transition-state theory on r2SCAN+rVV10 predicts that the reaction Ge-H* + HfCp(NMe2)3 → Ge-Hf(C5H5)(NMe2)2* + HNMe2 (HfCp(NMe2)3 = (cyclopentadienyl)tris(dimethylamido)hafnium) on hydrogen-passivated Si<sub>0.5</sub>Ge<sub>0.5</sub>(100)-(2×1) surface with a single H on every dimer atom (1.22 nm² cell, gas at 10 Pa) (remark: this method missed its lab check on sticking probabilities; one random arrangement of the alloy) has an Arrhenius activation energy of the reaction from the adsorbed state at 250 °C of 0.27 eV, a base-10 logarithm of the Arrhenius A factor for reaction from the adsorbed precursor state in s⁻¹ at 250 °C of 12.6, a log10 of the first-order rate constant for reaction of the adsorbed species, in s⁻¹, at 250 °C of 10.0, a common logarithm of the rate coefficient for the reverse process (per second) at 250 °C of 10.9 and a log10 of the reactive sticking probability at 250 °C of -3.5.
transition-state theory on r2SCAN+rVV10 gives the reaction NiCp2 → C10H9Ni* + H* (by C-H scission; NiCp2 = bis(cyclopentadienyl)nickel) at a full inhibitor layer of aniline (bound by aniline → C6H6N* + ½ H2; 5.4 per nm²), less one molecule per cell, on bare Cu(111) (1.48 nm² cell, gas at 10 Pa) (remark: not checked against measurements; with estimated vibrations) an Arrhenius activation energy of the reaction from the adsorbed state at 250 °C of 2.77 eV, a base-10 logarithm of the Arrhenius A factor for reaction from the adsorbed precursor state in s⁻¹ at 250 °C of 13.1, a log10 of the first-order rate constant for reaction of the adsorbed species, in s⁻¹, at 250 °C of -13.5, a common logarithm of the rate coefficient for the reverse process (per second) at 250 °C of 7.0 and a log10 of the reactive sticking probability at 250 °C of -25.9.
transition-state theory on ωB97M-V//r2SCAN+rVV10 predicts that the reaction C4H11O2Si* + H2O → C4H12O3Si + H* at a full inhibitor layer of butyltrihydroxysilane (bound by Si(nBu)(OH)3 + H* → SiC4H11O2* + H2O; 2.8 per nm²) on non-crystalline SiO<sub>2</sub> with 4.1 surface OH groups per square nanometer (1.45 nm² cell, gas at 10 Pa) (remark: r2SCAN+rVV10 missed its lab check on layers' densities and losses; one patch of a glass that a learned potential made; the slab has a lower form) has an Arrhenius activation energy of the reaction from the adsorbed state at 250 °C of 1.73 eV, a log10 of the first-order rate constant for reaction of the adsorbed species, in s⁻¹, at 250 °C of -5.3, a common logarithm of the rate coefficient for the reverse process (per second) at 250 °C of 0.9, an Arrhenius desorption energy E<sub>des</sub> of the gaseous product, T = 250 °C of 1.19 eV, a log10 of the first-order rate constant for desorption of the gaseous product in s⁻¹ at 250 °C of 8.4 and a log10 of the reactive sticking probability at 250 °C of -14.7.
transition-state theory on HSE06-D3(BJ)//r2SCAN+rVV10 gives the reaction Mo(PhEt)2 → Mo(PhEt)* + PhEt (Mo(PhEt)2 = bis(ethylbenzene)molybdenum) on Cl-passivated Si(100)-2×1 with each dimer atom bonded to one Cl (1.18 nm² cell, gas at 10 Pa) (remark: r2SCAN+rVV10 missed its lab check on sticking probabilities; a lower path may exist; an electron probably moves on adsorption; from a constrained structure, not a true saddle; its electronic state is in doubt; with estimated vibrations) an Arrhenius activation energy of the reaction from the adsorbed state at 250 °C of 2.36 eV and a log10 of the first-order rate constant for reaction of the adsorbed species, in s⁻¹, at 250 °C of -11.6.
transition-state theory on ωB97M-V//r2SCAN+rVV10 gives the reaction N-H* + HfCp(NMe2)3 → N-Hf(C5H5)(NMe2)2* + HNMe2 (HfCp(NMe2)3 = (cyclopentadienyl)tris(dimethylamido)hafnium) on a-Si<sub>3</sub>N<sub>4</sub> with 4.3 NH<sub>2</sub>/nm² and 4.3 NH/nm² (1.16 nm² cell, gas at 10 Pa) (remark: r2SCAN+rVV10 missed its lab check on sticking probabilities; a lower, reacted state exists; its edge-sharing tetrahedra may be unusually reactive; one patch of a glass that a learned potential made; the slab has a lower form) an Arrhenius activation energy of the reaction from the adsorbed state at 250 °C of 0.58 eV, a log10 of the first-order rate constant for reaction of the adsorbed species, in s⁻¹, at 250 °C of 5.5, a common logarithm of the rate coefficient for the reverse process (per second) at 250 °C of 8.2 and a log10 of the reactive sticking probability at 250 °C of -3.1.
transition-state theory on rev-vdW-DF2//r2SCAN+rVV10 predicts that the reaction O-H* + Hf(NMe2)4 → O-Hf(NMe2)3* + HNMe2 (Hf(NMe2)4 = tetrakis(dimethylamido)hafnium) at a full inhibitor layer of acetylacetone (enol) (bound by Hacac + OH* → C5H7O2* + H2O; 2.5 per nm²) on model Ru native oxide: disordered RuO<sub>2</sub> overlayer on Ru(0001), 3.8 OH per nm² (1.57 nm² cell, gas at 10 Pa) (remark: not checked against measurements; an upper limit; its electronic state is in doubt; one patch of a glass that a learned potential made; with estimated vibrations) has an Arrhenius activation energy of the reaction from the adsorbed state at 250 °C of 0.39 eV, a log10 of the first-order rate constant for reaction of the adsorbed species, in s⁻¹, at 250 °C of 9.3 and a log10 of the reactive sticking probability at 250 °C of -3.6.
transition-state theory on r2SCAN+rVV10 gives the reaction [C4H7O2]* + MoCl5 → Cl* + [C4H7O2]MoCl4* at a full inhibitor layer of butanoic acid (bound by nPrCOOH → C4H7O2* + ½ H2; 5.6 per nm²) on TiN (100), bare (1.78 nm² cell, gas at 10 Pa) (remark: not checked against measurements; each molecule is taken to wait as the bound ion; from a constrained structure, not a true saddle; the adsorbed precursor is ionized, so this holds only at about one per cell; with estimated vibrations) an Arrhenius activation energy of the reaction from the adsorbed state at 400 °C of 3.50 eV, a base-10 logarithm of the Arrhenius A factor for reaction from the adsorbed precursor state in s⁻¹ at 400 °C of 10.8 and a log10 of the first-order rate constant for reaction of the adsorbed species, in s⁻¹, at 400 °C of -15.4.
transition-state theory on optB88-vdW//r2SCAN+rVV10 gives the reaction Ru(tmm)(CO)3 → C7H5O3Ru* + H* (by C-H scission; Ru(tmm)(CO)3 = tricarbonyl(trimethylenemethane)ruthenium) at a full inhibitor layer of aniline (bound by aniline → C6H6N* + ½ H2; 3.0 per nm²) on clean Rh(111) surface (0.99 nm² cell, gas at 10 Pa) (remark: not checked against measurements; its electronic state is in doubt; r2SCAN+rVV10's magnetism here may be an artefact; with estimated vibrations) an Arrhenius activation energy of the reaction from the adsorbed state at 250 °C of 1.92 eV, a log10 of the first-order rate constant for reaction of the adsorbed species, in s⁻¹, at 250 °C of -7.2, a common logarithm of the rate coefficient for the reverse process (per second) at 250 °C of 9.3 and a log10 of the reactive sticking probability at 250 °C of -17.0.
transition-state theory on r2SCAN+rVV10 gives the reaction Ru(EtCp)2 → C14H17Ru* + H* (by C-H scission; Ru(EtCp)2 = bis(ethylcyclopentadienyl)ruthenium) at a full inhibitor layer of butylphosphonic acid (bound by BuPO3H2 → PC4H10O3* + ½ H2; 5.4 per nm²), less one molecule per cell, on clean Co(0001) surface (1.47 nm² cell, gas at 10 Pa) (remark: not checked against measurements; with estimated vibrations) an Arrhenius activation energy of the reaction from the adsorbed state at 250 °C of 2.02 eV, a base-10 logarithm of the Arrhenius A factor for reaction from the adsorbed precursor state in s⁻¹ at 250 °C of 13.1, a log10 of the first-order rate constant for reaction of the adsorbed species, in s⁻¹, at 250 °C of -6.4, a common logarithm of the rate coefficient for the reverse process (per second) at 250 °C of 7.5 and a log10 of the reactive sticking probability at 250 °C of -19.9.
transition-state theory on HSE06-D3(BJ)//r2SCAN+rVV10 gives the reaction Mo(PhEt)2 → Mo(PhEt)* + PhEt (Mo(PhEt)2 = bis(ethylbenzene)molybdenum) on native cobalt oxide, modelled as wurtzite CoO(0001) with 5.7 bridging OH/nm² (1.40 nm² cell, gas at 10 Pa) (remark: r2SCAN+rVV10 missed its lab check on sticking probabilities; a lower path may exist) an Arrhenius activation energy of the reaction from the adsorbed state at 250 °C of 1.17 eV, a log10 of the first-order rate constant for reaction of the adsorbed species, in s⁻¹, at 250 °C of 1.9, a common logarithm of the rate coefficient for the reverse process (per second) at 250 °C of 5.0 and a log10 of the reactive sticking probability at 250 °C of -7.0.
transition-state theory on optB88-vdW//r2SCAN+rVV10 gives the reaction Ru(C6H6)(chd·H)* + H2 → RuH(C6H6)* + chd·H2 on amorphous HfO<sub>2</sub> (6.7 OH per nm²) after chemisorption of Ru(C<sub>6</sub>H<sub>6</sub>)(chd) as O-Ru(C<sub>6</sub>H<sub>6</sub>)(chd·H)* at O-H* sites, with no ligand released (1.19 nm² cell, gas at 10 Pa) (remark: not checked against measurements; a lower path may exist; one patch of a glass that a learned potential made; other bonds change too) an Arrhenius activation energy of the reaction from the adsorbed state at 250 °C of 0.81 eV, a log10 of the first-order rate constant for reaction of the adsorbed species, in s⁻¹, at 250 °C of 3.3, a common logarithm of the rate coefficient for the reverse process (per second) at 250 °C of 10.6 and a log10 of the reactive sticking probability at 250 °C of -8.8.
transition-state theory on optB88-vdW//r2SCAN+rVV10 predicts that the reaction HfCl4 → HfCl3* + Cl* at a full inhibitor layer of isopropanol (bound by iPrOH → C3H7O* + ½ H2; 3.8 per nm²) on clean Ru(0001) surface (1.57 nm² cell, gas at 10 Pa) (remark: not checked against measurements; from a constrained structure, not a true saddle; the inhibitors move aside, over an unknown barrier; the top may be a constrained point on the way into the layer; with estimated vibrations) has an Arrhenius activation energy of the reaction from the adsorbed state at 250 °C of 0.38 eV and a common logarithm of the rate coefficient for the reverse process (per second) at 250 °C of 0.3.
transition-state theory on rev-vdW-DF2//r2SCAN+rVV10 gives the reaction MoCl5 → MoCl4* + Cl* at a full inhibitor layer of butanethiol (bound by BuSH → C4H9S* + ½ H2; 5.0 per nm²), less one molecule per cell, on molybdenum (110) surface with an ordered (2×1) oxygen adlayer in three-fold hollows at half-monolayer coverage (1.82 nm² cell, gas at 10 Pa) (remark: not checked against measurements; an unconfirmed saddle; each molecule is taken to wait as the bound ion; the adsorbed precursor is ionized, so this holds only at about one per cell; the reference layer relaxed to a lower form; with estimated vibrations) an Arrhenius activation energy of the reaction from the adsorbed state at 400 °C of 0.35 eV, a log10 of the first-order rate constant for reaction of the adsorbed species, in s⁻¹, at 400 °C of 9.8 and a log10 of the forward turnover frequency in s⁻¹ at 400 °C, neglecting the reverse reaction of 4.1.
transition-state theory on ωB97M-V//r2SCAN+rVV10 predicts that the reaction HfCl4 → HfCl3* + Cl* at a full inhibitor layer of aniline (bound by aniline → C6H6N* + H*; 2.7 per nm²), less one molecule per cell, on clean, unfunctionalized surface of amorphous Al<sub>2</sub>O<sub>3</sub> (1.11 nm² cell, gas at 10 Pa) (remark: not checked against measurements; one patch of a glass that a learned potential made; with estimated vibrations) has an Arrhenius activation energy of the reaction from the adsorbed state at 250 °C of 1.04 eV, a log10 of the first-order rate constant for reaction of the adsorbed species, in s⁻¹, at 250 °C of 3.1, a common logarithm of the rate coefficient for the reverse process (per second) at 250 °C of 2.9 and a log10 of the forward turnover frequency in s⁻¹ at 250 °C, neglecting the reverse reaction of 3.1.
transition-state theory on r2SCAN+rVV10 gives the reaction WF6 → WF5* + F* at a full inhibitor layer of aniline (bound by aniline → C6H6N* + ½ H2; 2.7 per nm²), less one molecule per cell, on clean W(110) surface (1.48 nm² cell, gas at 10 Pa) (remark: not checked against measurements; with estimated vibrations) an Arrhenius activation energy of the reaction from the adsorbed state at 400 °C of 0.18 eV, a base-10 logarithm of the Arrhenius A factor for reaction from the adsorbed precursor state in s⁻¹ at 400 °C of 13.3, a log10 of the first-order rate constant for reaction of the adsorbed species, in s⁻¹, at 400 °C of 11.9, a common logarithm of the rate coefficient for the reverse process (per second) at 400 °C of 10.9 and a log10 of the forward turnover frequency in s⁻¹ at 400 °C, neglecting the reverse reaction of 4.1.
transition-state theory on optB88-vdW//r2SCAN+rVV10 gives the reaction Hf(NEtMe)4 → Hf(NEtMe)3* + NEtMe* (Hf(NEtMe)4 = tetrakis(ethylmethylamido)hafnium) on bare TiC(100) (1.21 nm² cell, gas at 10 Pa) (remark: r2SCAN+rVV10 missed its lab check on sticking probabilities; a higher saddle may lie on the way; crowded by its periodic images) an Arrhenius activation energy of the reaction from the adsorbed state at 250 °C of 0.90 eV, a log10 of the first-order rate constant for reaction of the adsorbed species, in s⁻¹, at 250 °C of 5.3, a common logarithm of the rate coefficient for the reverse process (per second) at 250 °C of 4.6 and a log10 of the forward turnover frequency in s⁻¹ at 250 °C, neglecting the reverse reaction of 4.0.